First-principles data

1. BaPbPI (No. 25), at 2 GPa: PBE cell volume per atom 44.0 Å³/atom
2. YAl3C3 (No. 194): PBEsol E_f -0.34 eV/atom
3. SnTeO4 (No. 62): HSE06@PBE computed band gap 2.65 eV
4. ordered Ba2AlTa0.5Nb0.5O6 (No. 139): HSE06@PBE computed band gap 2.60 eV